Computed values

crystal, system, method, remark, atomic moment of niobium by Hirshfeld analysis [μ_B], total spin magnetic moment [μ_B]
one Nb atom on free-standing pristine monolayer 1T-HfSe2, at the transition state for passing through, r2SCAN+rVV10, the spin state depends on the k-mesh, 0.13, 1